Calculated properties

r²SCAN gives SrYZn2Si2 in P-3m1 a phonon-limited resistivity at 300 K of 51 μΩ cm.

r²SCAN predicts that cubic ZrAgPdAl in F-43m has a phonon-limited resistivity at 300 K of 50 μΩ cm.

GGA-PBEsol gives Ag3Al5 in Cmm2 a phonon-limited resistivity at 300 K of 8 μΩ cm.

GGA-PBEsol predicts that WVGeSi3 in Cm has a phonon-limited resistivity at 300 K of 16 μΩ cm.

GGA-PBEsol predicts that Rh2CoAl3 in P-3m1 has a phonon-limited resistivity at 300 K of 4 μΩ cm.

r²SCAN gives tetragonal Au5AgZn in P4/mmm a phonon-limited resistivity at 300 K of 7 μΩ cm.

GGA-PBEsol predicts that MAX-phase Ta2GaC has a phonon-limited resistivity at 300 K of 18 μΩ cm.

GGA-PBEsol predicts that rhombohedral ScZrP2 in R-3m has a phonon-limited resistivity at 300 K of 18 μΩ cm.

r²SCAN gives orthorhombic IrCu2 in Immm a phonon-limited resistivity at 300 K of 7 μΩ cm.

r²SCAN predicts that hexagonal TiNiCuAl in P-6m2 has a phonon-limited resistivity at 300 K of 82 μΩ cm.

r²SCAN gives tetragonal VTa2B2 in P4/mbm (cell parameters taken from VMo2B2) a phonon-limited resistivity at 300 K of 7 μΩ cm.

GGA-PBEsol gives orthorhombic CoNiB2 in Amm2 (external pressure of 12 GPa) a phonon-limited resistivity at 300 K of 13 μΩ cm.

GGA-PBEsol gives tetragonal PdNiSi in P42/mmc a phonon-limited resistivity at 300 K of 7 μΩ cm.

r²SCAN predicts that tetragonal YCuIn5 in P4/mmm has a phonon-limited resistivity at 300 K of 16 μΩ cm.

r²SCAN gives Ti2NbAl5 in Pmm2 a phonon-limited resistivity at 300 K of 19 μΩ cm.

GGA-PBEsol gives cubic Nb2TiMo in Fm-3m (cell parameters taken from Nb2WMo) a phonon-limited resistivity at 300 K of 20 μΩ cm.

GGA-PBEsol gives YPd2As2 in P-3m1 (on the lattice of YCu2As2) a phonon-limited resistivity at 300 K of 22 μΩ cm.

GGA-PBEsol predicts that orthorhombic AuCuAl in Ama2 has a phonon-limited resistivity at 300 K of 7 μΩ cm.

GGA-PBEsol gives Zn2Al in P-3m1 a phonon-limited resistivity at 300 K of 6 μΩ cm.

r²SCAN gives orthorhombic RhIr3 in Cmmm a phonon-limited resistivity at 300 K of 6 μΩ cm.

GGA-PBEsol predicts that Pt2Cu3 in C2/m has a phonon-limited resistivity at 300 K of 7 μΩ cm.

GGA-PBEsol predicts that Zr4AsN2S in P-6m2 has a phonon-limited resistivity at 300 K of 25 μΩ cm.

GGA-PBEsol predicts that tetragonal Nb2RhSi2 in P4/mbm has a phonon-limited resistivity at 300 K of 69 μΩ cm.

GGA-PBEsol predicts that CaScNi2Al4 in Amm2 has a phonon-limited resistivity at 300 K of 23 μΩ cm.